DFT results

AgTaO3/K0.5Ag0.5NbO3 on K0.5Ag0.5NbO3(001)
functional: a dielectric-dependent hybrid + spin-orbit coupling
valence band offset ΔE_v (positive if lower in K₀.₅Ag₀.₅NbO₃): 0.174 eV
theoretical E_g(AgTaO₃): 3.277 eV
theoretical E_g(K₀.₅Ag₀.₅NbO₃): 2.731 eV

Ga₀.₀₆₂₅Al₀.₉₃₇₅N/Ga₀.₁₈₇₅Al₀.₈₁₂₅N interface, coherently strained to (0001)-oriented GaN
functional: HSE06 + spin-orbit coupling
remark: this method failed a lab check: barrier for holes
valence band offset ΔE_v (positive if lower in Ga0.1875Al0.8125N): -0.027 eV